B2H8Na3 (R-3m, No. 166) was studied in r²SCAN, where its magnetization M equals 0.00 μ_B/atom.
Within optB86b-vdW, BCNd2 (C2/m, No. 12) is found to have a volumetric mass density of 6.09 g/cm³, a formation energy with respect to competing phases of 1 meV atom⁻¹ and a DOS at EF of 0.59 per eV per atom.